Computed values

[r2SCAN-D4/SMD//B3LYP-D4] Si(OH)F2-CH2SiH3 Si-C bond oxidation by the anion HO2⁻ in aqueous solution, cluster model of SiC or SiCO, stepwise oxidation mechanism, 3 additional explicit waters, etchant concentration 1 mol/L (remark: this method missed its lab check): G_rel of the reactant complex (RC) at 25 °C, with the infinitely separated reactants set to zero = -26.5 kJ/mol, relative Gibbs energy of TS1 (Si-O formation, 25 °C, separated reactants taken as zero) = 9.0 kJ/mol, ΔG of the adduct intermediate with respect to the separate reactants at 25 °C = -20.0 kJ/mol, Gibbs energy of the second transition state relative to the separated reactants (C-O forms, Si-C breaks and O-O breaks, 25 °C) = 26.6 kJ/mol, relative free energy of the product complex (PC) at 25 °C, with the sum of the isolated reactants set to zero = -340.3 kJ/mol
[LC-ωPBE-D3(BJ)/SMD//B3LYP-D4] Ge-H oxidation of GeH3-H by H2SO5(aq), 3 additional explicit water molecules, 1 M preassociated etchant, single-step oxidation (remark: this method missed its lab check): G_rel of the reactant complex (RC) at 25 °C, with the infinitely separated reactants set to zero = 27.1 kJ/mol, transition-state Gibbs free energy relative to separated reactants, Ge-O and H-O formation, Ge-H and O-O cleavage and H transfer at 25 °C = 147.0 kJ/mol, relative free energy of the product complex (PC) at 25 °C, with the sum of the isolated reactants set to zero = -374.9 kJ/mol
[ωB97M-V/SMD//B3LYP-D4] oxidation of the Si-H bond of Si(OSiH3)3-H by H2SO5 in aqueous solution, Si(OSiH3)3-H modelling native SiOx on Si, stepwise oxidation by 1 molar preassociated etchant with 3 added explicit waters (remark: this method missed its lab check): G_rel of the reactant complex (RC) at 25 °C, with the infinitely separated reactants set to zero = 34.9 kJ/mol, ΔG of the adduct intermediate with respect to the separate reactants at 25 °C = 82.4 kJ/mol, second-transition-state Gibbs free energy relative to the reactant asymptote, H-O forms, Si-H breaks, O-O breaks and 2 H transfers, 25 °C = 126.8 kJ/mol, relative free energy of the product complex (PC) at 25 °C, with the sum of the isolated reactants set to zero = -433.9 kJ/mol
[ωB97M-V/SMD//B3LYP-D4] the aqueous cleavage of the Si-N bond of Si(OH)2F-NHSiH3 (a cluster model of silicon nitride) by HF with HCl, 3 further explicit waters, etchant at 1 mol/L, its parts already together, associative path (remark: this method missed its lab check): G_rel of the reactant complex (RC) at 25 °C, with the infinitely separated reactants set to zero = 19.5 kJ/mol, relative Gibbs energy of TS1 (Si-F formation, 25 °C, separated reactants taken as zero) = 29.9 kJ/mol, ΔG of the adduct intermediate with respect to the separate reactants at 25 °C = -25.5 kJ/mol, Gibbs free energy of TS2 (Si–N bond cleavage) relative to the separated reactants at 25 °C = -15.8 kJ/mol, relative free energy of the product complex (PC) at 25 °C, with the sum of the isolated reactants set to zero = -67.8 kJ/mol
[ωB97M-V/C-PCM//B3LYP-D4] wet chemical oxidation of the Si-Ge bond in SiGe (cluster model SiF3-Ge(SiH3)3) by HO2⁻ in water, stepwise oxidation mechanism, 3 additional explicit waters, etchant concentration 1 mol/L (remark: this method missed its lab check): G_rel of the reactant complex (RC) at 25 °C, with the infinitely separated reactants set to zero = 18.1 kJ/mol, ΔG of the adduct intermediate with respect to the separate reactants at 25 °C = -64.8 kJ/mol, Gibbs free energy of TS2 (Ge–O bond formation, Si–Ge and O–O bond cleavage, H transfer) relative to the separated reactants at 25 °C = -29.0 kJ/mol, relative free energy of the product complex (PC) at 25 °C, with the sum of the isolated reactants set to zero = -512.0 kJ/mol
[DLPNO-CCSD(T)/CBS//B3LYP-D4 plus ωB97M-V/SMD solvation] the aqueous cleavage of the Si-Si bond of SiH(SiH3)2-SiH3 (a cluster model of silicon) by HF, 2 further explicit waters, etchant at 1 mol/L, direct path with no adduct (remark: this method missed its lab check): G_rel of the reactant complex (RC) at 25 °C, with the infinitely separated reactants set to zero = 34.7 kJ/mol, free-energy barrier from the separated reactants for Si–F bond formation and Si–Si bond cleavage with 3 hydrogen transfers at 25 °C = 154.6 kJ/mol, relative free energy of the product complex (PC) at 25 °C, with the sum of the isolated reactants set to zero = -28.9 kJ/mol
[ωB97M-V/SMD//B3LYP-D4] the aqueous cleavage of the Si-N bond of Si(OH)3-NH2 (a cluster model of silicon nitride) by HF2⁻, 6 further explicit waters, etchant at 1 mol/L, associative path (remark: this method missed its lab check): G_rel of the reactant complex (RC) at 25 °C, with the infinitely separated reactants set to zero = 3.0 kJ/mol, relative Gibbs energy of TS1 (Si-F formation, 25 °C, separated reactants taken as zero) = 23.9 kJ/mol, ΔG of the adduct intermediate with respect to the separate reactants at 25 °C = -28.5 kJ/mol, Gibbs free energy of TS2 (Si–N bond cleavage) relative to the separated reactants at 25 °C = -20.7 kJ/mol, relative free energy of the product complex (PC) at 25 °C, with the sum of the isolated reactants set to zero = -39.5 kJ/mol
[LC-ωPBE-D3(BJ)/SMD//B3LYP-D4] the aqueous cleavage of the Si-Si bond of SiF3-SiH(SiH3)2 (a cluster model of silicon) by water, 3 further explicit waters, in pure water, associative path (remark: this method missed its lab check): G_rel of the reactant complex (RC) at 25 °C, with the infinitely separated reactants set to zero = 22.2 kJ/mol, relative Gibbs energy of TS1 (Si-O formation, 25 °C, separated reactants taken as zero) = 26.7 kJ/mol, Gibbs free energy at 25 °C of adduct intermediate Int1 referenced to the infinitely separated reactants = 6.6 kJ/mol, Gibbs energy of the Si–O bond-forming transition state (TS2) at 25 °C measured from the reactants at infinite separation = 39.8 kJ/mol, relative free energy at 25 °C of the adduct formed as the second intermediate, with the sum of the isolated reactants set to zero = 24.9 kJ/mol, Gibbs energy ΔG at 25 °C of transition state 3 (silicon–oxygen bond cleavage accompanied by hydrogen transfer) referenced to infinitely separated reactants = 37.2 kJ/mol
[r2SCAN-D4/SMD//B3LYP-D4] the aqueous cleavage of the Si-Sb bond of SiH2(OH)-SbH2 (a cluster model of antimony-doped silicon) by F⁻ with NH4⁺, 3 further explicit waters, etchant at 1 mol/L, its parts already together, associative path (remark: this method missed its lab check): G_rel of the reactant complex (RC) at 25 °C, with the infinitely separated reactants set to zero = 16.5 kJ/mol, Gibbs free energy at 25 °C of adduct intermediate Int1 referenced to the infinitely separated reactants = 19.6 kJ/mol, G(INT2) − G(separated reactants) at 25 °C (bond broken, new group on the center) = 6.4 kJ/mol, ΔG‡ for H transfer via TS3 measured from the separated reactants at 25 °C = 11.6 kJ/mol, relative free energy of the product complex (PC) at 25 °C, with the sum of the isolated reactants set to zero = -47.1 kJ/mol
[r2SCAN-D4/SMD//B3LYP-D4] H2SO5-mediated Si–Si oxidation in water at the Si(OH)F-Si edge unit of a Si(100) cluster model (ten-atom Si cage, dangling bonds saturated with hydrogen), stepwise oxidation by 1 molar preassociated etchant with 3 added explicit waters (remark: this method missed its lab check): G_rel of the reactant complex (RC) at 25 °C, with the infinitely separated reactants set to zero = 14.3 kJ/mol, ΔG‡(TS1) vs. separated reactants (Si–O formation + H transfer, 25 °C) = 54.7 kJ/mol, ΔG of the adduct intermediate with respect to the separate reactants at 25 °C = 49.7 kJ/mol, ΔG(TS2) vs. separated reactants (Si–O formation, Si–Si and O–O scission, H transfer, 25 °C) = 41.9 kJ/mol, relative free energy of the product complex (PC) at 25 °C, with the sum of the isolated reactants set to zero = -496.4 kJ/mol
[ωB97M-V/C-PCM//B3LYP-D4] Sn-O bond-breaking step in wet etching of a tin-oxo resist by aqueous HF (cluster model Sn(OH)3-OSn(OH)2CH3), explicit solvation by 3 further H2O, 1 mol dm⁻³ etchant, mechanism in which the metal first coordinates the new ligand (remark: this method missed its lab check; includes the metal's uptake of water; the metal may hold too few waters; forms with a further bridge, which can be much lower, were left out): G_rel of the reactant complex (RC) at 25 °C, with the infinitely separated reactants set to zero = -57.1 kJ/mol, ΔG‡(TS1) vs. separated reactants (Sn–F formation + H transfer, 25 °C) = -27.3 kJ/mol, Gibbs free energy of the intermediate (bond intact, new non-water ligand on the metal) relative to the separated reactants at 25 °C = -84.0 kJ/mol, Gibbs free energy of TS2 (Sn–O bond cleavage) relative to the separated reactants at 25 °C = -47.0 kJ/mol, relative free energy of the product complex (PC) at 25 °C, with the sum of the isolated reactants set to zero = -69.1 kJ/mol
[ωB97M-V/C-PCM//B3LYP-D4] aqueous-phase reaction Si(GeH3)3-OH + OH⁻ breaking the Si-O bond (cluster model of SiGe), 3 added explicit waters, c(etchant) = 1 mol/L, along the associative path (remark: this method missed its lab check): G_rel of the reactant complex (RC) at 25 °C, with the infinitely separated reactants set to zero = -17.3 kJ/mol, ΔG‡(TS1) vs. separated reactants (Si–O formation + H transfer, 25 °C) = 33.6 kJ/mol, ΔG of the adduct intermediate with respect to the separate reactants at 25 °C = -7.2 kJ/mol, free-energy change from the separated reactants to the second transition state (Si–O bond scission accompanied by hydrogen transfer) at 25 °C = 31.9 kJ/mol, relative free energy of the product complex (PC) at 25 °C, with the sum of the isolated reactants set to zero = -19.3 kJ/mol
[LC-ωPBE-D3(BJ)/SMD//B3LYP-D4] the aqueous cleavage of the Ge-Ge bond of GeH2(GeH3)-GeH3 (a cluster model of germanium) by water, 1 further explicit water, in pure water, direct path with no adduct (remark: this method missed its lab check): G_rel of the reactant complex (RC) at 25 °C, with the infinitely separated reactants set to zero = 18.6 kJ/mol, Gibbs energy of the transition state relative to the separated reactants (Ge-O forming, Ge-Ge breaking and H transfer, 25 °C) = 209.0 kJ/mol, relative free energy of the product complex (PC) at 25 °C, with the sum of the isolated reactants set to zero = 38.5 kJ/mol
[PBE0-D3(BJ)/SMD//B3LYP-D4] neutral hydrolysis of the Zr–N bond of ZrF3-NH2 (a model cluster for the oxidized zirconium nitride surface) in water, 3 extra explicit H2O, pure water, hydrolysis reaction (remark: this method missed its lab check; includes the metal's uptake of water; the metal may hold too few waters): G_rel of the reactant complex (RC) at 25 °C, with the infinitely separated reactants set to zero = -134.4 kJ/mol, free energy change from the separate reactants to the Zr-N bond-breaking transition state at 25 °C = -81.2 kJ/mol, relative free energy of the product complex (PC) at 25 °C, with the sum of the isolated reactants set to zero = -132.8 kJ/mol
[ωB97M-V/C-PCM//B3LYP-D4] splitting of the germanium model compound GeH2(GeH3)-GeH3 at the Ge-Ge bond by the HF2⁻ anion in water, direct reaction in 1 M etchant without forming an adduct, 2 extra explicit solvent waters (remark: this method missed its lab check): G_rel of the reactant complex (RC) at 25 °C, with the infinitely separated reactants set to zero = 38.4 kJ/mol, Gibbs energy of the transition state relative to the separated reactants (2 Ge-F bonds form, Ge-Ge breaks and H transfer, 25 °C) = 152.9 kJ/mol, relative free energy of the product complex (PC) at 25 °C, with the sum of the isolated reactants set to zero = 39.6 kJ/mol
[r2SCAN-D4/SMD//B3LYP-D4] wet-etch step in which aqueous F⁻ together with NH4⁺ breaks the Ge-Si bond of GeH3-SiH3 (cluster model for SiGe), reactants plus 3 explicit H2O, preformed etchant complex conc. 1 M, direct non-adduct route (remark: this method missed its lab check): G_rel of the reactant complex (RC) at 25 °C, with the infinitely separated reactants set to zero = 30.0 kJ/mol, ΔG(INT1) relative to the separated reactants, bond broken with a new group on the center, 25 °C = 163.4 kJ/mol, G(INT2) − G(separated reactants) at 25 °C (bond broken, new group on the center) = 164.9 kJ/mol, relative free energy of the product complex (PC) at 25 °C, with the sum of the isolated reactants set to zero = 51.4 kJ/mol
[r2SCAN-D4/SMD//B3LYP-D4] the aqueous cleavage of the Si-N bond of SiCl(OH)2-NHSiH3 (a cluster model of nitride with leftover Cl) by F⁻, 3 further explicit waters, etchant at 1 mol/L, associative path (remark: this method missed its lab check): G_rel of the reactant complex (RC) at 25 °C, with the infinitely separated reactants set to zero = 0.8 kJ/mol, Gibbs free energy at 25 °C of adduct intermediate Int1 referenced to the infinitely separated reactants = -16.9 kJ/mol, Gibbs free energy change from the isolated reactants to the second transition state (hydrogen transfer) at 25 °C = 44.6 kJ/mol, relative free energy at 25 °C of the adduct formed as the second intermediate, with the sum of the isolated reactants set to zero = 39.6 kJ/mol, G_rel of the 3rd TS (Si-N bond-breaking step, T = 25 °C, zero at isolated reactants) = 45.8 kJ/mol
[LC-ωPBE-D3(BJ)/SMD//B3LYP-D4] H3O⁺-promoted hydrolysis of the Si–N bond of the Si3N4 model cluster SiF3-NHSiH3 in water, 4 added explicit waters, c(etchant) = 1 mol/L, along the associative path (remark: this method missed its lab check; probably too high, as the hydronium must stay beside the bond): G_rel of the reactant complex (RC) at 25 °C, with the infinitely separated reactants set to zero = 27.0 kJ/mol, relative Gibbs energy of TS1 (Si-O formation, 25 °C, separated reactants taken as zero) = 39.3 kJ/mol, Gibbs free energy at 25 °C of adduct intermediate Int1 referenced to the infinitely separated reactants = 33.4 kJ/mol, ΔG(TS2, 2 H transfers) vs. separated reactants at 25 °C = 31.2 kJ/mol, relative free energy at 25 °C of the adduct formed as the second intermediate, with the sum of the isolated reactants set to zero = -5.8 kJ/mol, relative free energy of the product complex (PC) at 25 °C, with the sum of the isolated reactants set to zero = -40.7 kJ/mol
[r2SCAN-D4/SMD//B3LYP-D4] the aqueous cleavage of the Si-C bond of SiF3-CH2F (a cluster model of a low-k film, as made or after a plasma) by acid hydrolysis with H3O⁺, 3 further explicit waters, etchant at 1 mol/L, associative path (remark: this method missed its lab check; probably too high, as the hydronium must stay beside the bond): G_rel of the reactant complex (RC) at 25 °C, with the infinitely separated reactants set to zero = 33.5 kJ/mol, Gibbs free energy at 25 °C of adduct intermediate Int1 referenced to the infinitely separated reactants = 39.5 kJ/mol, ΔG(TS2, 2 H transfers) vs. separated reactants at 25 °C = 42.1 kJ/mol, relative free energy at 25 °C of the adduct formed as the second intermediate, with the sum of the isolated reactants set to zero = 43.6 kJ/mol, Gibbs energy of the third transition state relative to the separated reactants (Si-O forms, Si-C breaks and H transfer, 25 °C) = 147.5 kJ/mol, relative free energy of the product complex (PC) at 25 °C, with the sum of the isolated reactants set to zero = -73.7 kJ/mol
[PBE0-D3(BJ)/SMD//B3LYP-D4] Ta–O bond cleavage in TaO(OH)2-OTaO(OH)2 (a cluster model of Ta2O5) by H2PO4⁻ in aqueous solution, explicit solvation by 3 further H2O, 1 mol dm⁻³ etchant, mechanism in which the metal first coordinates the new ligand (remark: this method missed its lab check; includes the metal's uptake of water; the metal may hold too few waters; forms with a further bridge, which can be much lower, were left out): G_rel of the reactant complex (RC) at 25 °C, with the infinitely separated reactants set to zero = -67.4 kJ/mol, relative Gibbs energy of TS1 (Ta-O formation, 25 °C, separated reactants taken as zero) = -50.4 kJ/mol, free energy of intermediate 1 (bond not yet cleaved, new ligand other than water bound to the metal) at 25 °C with respect to the separated reactants = -94.0 kJ/mol, Gibbs free energy change from the isolated reactants to the second transition state (hydrogen transfer) at 25 °C = -75.9 kJ/mol, ΔG(separated reactants → Int2) at 25 °C, with the bond still intact and a new ligand other than water on the metal = -78.4 kJ/mol, G_rel of the 3rd TS (Ta-O bond-breaking step, T = 25 °C, zero at isolated reactants) = -47.9 kJ/mol
[ωB97M-V/SMD//B3LYP-D4] aqueous In-N scission with H3PO4 as the etching species (In(OH)F(H2O)-NHIn(OH)2(H2O) cluster for InN), explicit solvation by 3 further H2O, 1 mol dm⁻³ etchant, mechanism in which the metal first coordinates the new ligand (remark: this method missed its lab check; includes the metal's uptake of water; the metal may hold too few waters; forms with a further bridge, which can be much lower, were left out): G_rel of the reactant complex (RC) at 25 °C, with the infinitely separated reactants set to zero = -80.3 kJ/mol, relative Gibbs energy of TS1 (In-O formation, 25 °C, separated reactants taken as zero) = -60.8 kJ/mol, Gibbs free energy of the intermediate (bond intact, new non-water ligand on the metal) relative to the separated reactants at 25 °C = -97.8 kJ/mol, free-energy change from the separated reactants to the second transition state (In–N bond scission accompanied by hydrogen transfer) at 25 °C = -29.1 kJ/mol, relative free energy of the product complex (PC) at 25 °C, with the sum of the isolated reactants set to zero = -116.3 kJ/mol
[ωB97M-V/SMD//B3LYP-D4] the aqueous oxidation of the Si-Si bond of SiF2-Si on an edge of a ten-atom cage cut from silicon and capped with H, as on a (100) face (a cluster model of silicon) by H2O2 with NH3, 3 further explicit waters, etchant at 1 mol/L, its parts already together, multistep oxidation (remark: this method missed its lab check): G_rel of the reactant complex (RC) at 25 °C, with the infinitely separated reactants set to zero = 29.5 kJ/mol, Gibbs free energy of the first transition state (Si-O bond formation and 2 H transfers) relative to the separated reactants at 25 °C = 29.7 kJ/mol, ΔG of the adduct intermediate with respect to the separate reactants at 25 °C = -12.2 kJ/mol, ΔG‡ of TS2 measured from the separated reactants at 25 °C (Si–O formation with Si–Si and O–O scission) = 4.5 kJ/mol, relative free energy of the product complex (PC) at 25 °C, with the sum of the isolated reactants set to zero = -539.8 kJ/mol
[ωB97M-V/C-PCM//B3LYP-D4] the aqueous cleavage of the Mo-O bond of MoO2(OH)-OMoO2OH (a cluster model of MoO3) by HCl, 3 further explicit waters, etchant at 1 mol/L, its parts already together, a path on which the metal first binds the new group (remark: this method missed its lab check; includes the metal's uptake of water; the metal may hold too few waters; forms with a further bridge, which can be much lower, were left out): G_rel of the reactant complex (RC) at 25 °C, with the infinitely separated reactants set to zero = -13.8 kJ/mol, relative Gibbs energy of TS1 (Mo-Cl formation, 25 °C, separated reactants taken as zero) = -14.0 kJ/mol, Gibbs free energy of the intermediate (bond intact, new non-water ligand on the metal) relative to the separated reactants at 25 °C = -41.4 kJ/mol, free-energy change from the separated reactants to the second transition state (Mo–O bond scission accompanied by hydrogen transfer) at 25 °C = -10.8 kJ/mol, relative free energy of the product complex (PC) at 25 °C, with the sum of the isolated reactants set to zero = -21.1 kJ/mol
[ωB97M-V/C-PCM//B3LYP-D4] oxidative attack of Br2 on the Cd–Te bond of the Cd(OH)(H2O)2–TeH cluster model of CdTe in water, stepwise oxidation mechanism, 3 additional explicit waters, etchant concentration 1 mol/L (remark: this method missed its lab check; a structure keeps a stray imaginary mode; includes the metal's uptake of water; the metal may hold too few waters): G_rel of the reactant complex (RC) at 25 °C, with the infinitely separated reactants set to zero = -3.6 kJ/mol, first-intermediate Gibbs energy relative to separated reactants, bond unbroken and no new group apart from water on the metal at 25 °C = -78.5 kJ/mol, free energy of the second intermediate with respect to the isolated reactants (bond unbroken, oxidant already split, no added non-aqua ligand on the metal), 25 °C = -130.2 kJ/mol, Gibbs energy of the third intermediate relative to the separated reactants (with the bond whole and no new group other than water on the metal after the oxidant has split, 25 °C) = -158.9 kJ/mol, relative free energy of the product complex (PC) at 25 °C, with the sum of the isolated reactants set to zero = -205.0 kJ/mol
[ωB97M-V/C-PCM//B3LYP-D4] aqueous-phase hydrolysis by H2O of the Si–O bond of the SiO_xN_y model cluster Si(OH)3-OSi(NH2)3, 3 additional explicit water molecules, pure water, associative mechanism (remark: this method missed its lab check): G_rel of the reactant complex (RC) at 25 °C, with the infinitely separated reactants set to zero = 2.7 kJ/mol, Gibbs free energy at 25 °C of adduct intermediate Int1 referenced to the infinitely separated reactants = 60.7 kJ/mol, ΔG(TS2, 2 H transfers) vs. separated reactants at 25 °C = 83.5 kJ/mol, relative free energy at 25 °C of the adduct formed as the second intermediate, with the sum of the isolated reactants set to zero = 39.2 kJ/mol, G_rel of the 3rd TS (Si-O bond-breaking step, T = 25 °C, zero at isolated reactants) = 63.0 kJ/mol, relative free energy of the product complex (PC) at 25 °C, with the sum of the isolated reactants set to zero = 18.0 kJ/mol
[PBE0-D3(BJ)/SMD//B3LYP-D4] the aqueous cleavage of the Hf-N bond of HfF3-NHHf(OH)3 (a cluster model of the oxidised surface of a nitride of Hf) by HF2⁻, 3 further explicit waters, etchant at 1 mol/L, a path on which the metal first binds the new group (remark: this method missed its lab check; includes the metal's uptake of water; the metal may hold too few waters; forms with a further bridge, which can be much lower, were left out): G_rel of the reactant complex (RC) at 25 °C, with the infinitely separated reactants set to zero = -148.5 kJ/mol, relative Gibbs energy of TS1 (Hf-F formation, 25 °C, separated reactants taken as zero) = -118.4 kJ/mol, free energy of intermediate 1 (bond not yet cleaved, new ligand other than water bound to the metal) at 25 °C with respect to the separated reactants = -203.9 kJ/mol, free energy of the second transition state (Hf–F bond formation and hydrogen transfer) with respect to the isolated reactants at 25 °C = -175.0 kJ/mol, ΔG(separated reactants → Int2) at 25 °C, with the bond still intact and a new ligand other than water on the metal = -239.7 kJ/mol, G_rel of the 3rd TS (Hf-N bond-breaking step, T = 25 °C, zero at isolated reactants) = -168.7 kJ/mol
[r2SCAN-D4/SMD//B3LYP-D4] the aqueous cleavage of the Si-O bond of Si(OH)F2-OSiH3 (a cluster model of SiO2) by HF, no further explicit waters, etchant at 1 mol/L, associative path (remark: this method missed its lab check): G_rel of the reactant complex (RC) at 25 °C, with the infinitely separated reactants set to zero = 6.6 kJ/mol, ΔG‡(TS1) vs. separated reactants (Si–F formation + H transfer, 25 °C) = 85.9 kJ/mol, Gibbs free energy at 25 °C of adduct intermediate Int1 referenced to the infinitely separated reactants = -1.7 kJ/mol, Gibbs free energy change from the isolated reactants to the second transition state (hydrogen transfer) at 25 °C = 81.1 kJ/mol, relative free energy at 25 °C of the adduct formed as the second intermediate, with the sum of the isolated reactants set to zero = 15.6 kJ/mol, relative free energy of the product complex (PC) at 25 °C, with the sum of the isolated reactants set to zero = -5.1 kJ/mol
[ωB97M-V/SMD//B3LYP-D4] wet-etch step in which aqueous F⁻ together with NH4⁺ breaks the Si-O bond of Si(OSiH3)(OH)F-OSiH3 (cluster model for SiO2), associative route in 1 M pre-associated etchant with 3 extra explicit solvent waters (remark: this method missed its lab check): G_rel of the reactant complex (RC) at 25 °C, with the infinitely separated reactants set to zero = 16.9 kJ/mol, Gibbs free energy at 25 °C of adduct intermediate Int1 referenced to the infinitely separated reactants = -0.1 kJ/mol, relative free energy at 25 °C of the adduct formed as the second intermediate, with the sum of the isolated reactants set to zero = 63.4 kJ/mol, G_rel of the 3rd TS (Si-O bond-breaking step, T = 25 °C, zero at isolated reactants) = 63.8 kJ/mol, relative free energy of the product complex (PC) at 25 °C, with the sum of the isolated reactants set to zero = 9.1 kJ/mol
[ωB97M-V/C-PCM//B3LYP-D4] reaction of HF2⁻ with SiF3-C2H5 in water that breaks the Si-C bond (cluster model of an as-made or post-plasma low-k film), 3 added explicit waters, c(etchant) = 1 mol/L, along the associative path (remark: this method missed its lab check): G_rel of the reactant complex (RC) at 25 °C, with the infinitely separated reactants set to zero = 32.9 kJ/mol, relative Gibbs energy of TS1 (Si-F formation, 25 °C, separated reactants taken as zero) = 37.6 kJ/mol, Gibbs free energy at 25 °C of adduct intermediate Int1 referenced to the infinitely separated reactants = 11.0 kJ/mol, free energy of the second transition state (Si–F bond formation and hydrogen transfer) with respect to the isolated reactants at 25 °C = 41.9 kJ/mol, relative free energy at 25 °C of the adduct formed as the second intermediate, with the sum of the isolated reactants set to zero = 46.3 kJ/mol, ΔG of TS3 relative to separated reactants (Si–C bond breaking, H transfer, 25 °C) = 116.9 kJ/mol
[DLPNO-CCSD(T)/CBS//B3LYP-D4 plus ωB97M-V/SMD solvation] the aqueous cleavage of the Si-Si bond of SiH2(SiH3)-SiH3 (a cluster model of silicon) by HF2⁻, no further explicit waters, etchant at 1 mol/L, associative path (remark: this method missed its lab check; with so few waters the separated reactants lie too high, so the etchant seems too reactive): G_rel of the reactant complex (RC) at 25 °C, with the infinitely separated reactants set to zero = 27.5 kJ/mol, relative Gibbs energy of TS1 (Si-F formation, 25 °C, separated reactants taken as zero) = 73.1 kJ/mol, Gibbs free energy at 25 °C of adduct intermediate Int1 referenced to the infinitely separated reactants = 57.2 kJ/mol, G(INT2) − G(separated reactants) at 25 °C (bond broken, new group on the center) = 82.7 kJ/mol, relative free energy of the product complex (PC) at 25 °C, with the sum of the isolated reactants set to zero = -71.9 kJ/mol
[PBE0-D3(BJ)/SMD//B3LYP-D4] aqueous cleavage of the Si-H bond of Si(OSiH3)(SiH3)2-H (a cluster model of silicon's native oxide) by acid hydrolysis with H3O⁺, direct reaction in 1 M etchant without forming an adduct, 3 extra explicit solvent waters (remark: this method missed its lab check; probably too high, as the hydronium must stay beside the bond): G_rel of the reactant complex (RC) at 25 °C, with the infinitely separated reactants set to zero = 37.4 kJ/mol, relative free energy of the product complex (PC) at 25 °C, with the sum of the isolated reactants set to zero = -20.1 kJ/mol
[ωB97M-V/C-PCM//B3LYP-D4] the aqueous oxidation of the Ga-As bond of Ga(OH)2(H2O)-AsH2 (a cluster model of GaAs) by H2O2, 6 further explicit waters, etchant at 1 mol/L, multistep oxidation (remark: this method missed its lab check; includes the metal's uptake of water; the metal may hold too few waters): G_rel of the reactant complex (RC) at 25 °C, with the infinitely separated reactants set to zero = -16.2 kJ/mol, Gibbs energy of the first transition state relative to the separated reactants (Ga-O forms, Ga-O breaks and 2 H transfers, 25 °C) = 37.5 kJ/mol, Gibbs free energy of the intermediate (bond intact, new non-water ligand on the metal) relative to the separated reactants at 25 °C = -8.2 kJ/mol, relative free energy of the product complex (PC) at 25 °C, with the sum of the isolated reactants set to zero = -311.6 kJ/mol